At the DFT (PBEsol) level, Zn on the Co site (14-fold site) in Al₅Ni₂Co₂Ru (Cm) (site fraction 1/6) shows an energy of substitution of 1.16 eV.
According to SG4, Nb on the Hf site (8-fold site) in Hf₅Ge₃ (P6₃/mcm) (site fraction 1/20) (remark: doubtful: it includes the strain energy of another functional's geometry) has an energy of substitution of 0.01 eV.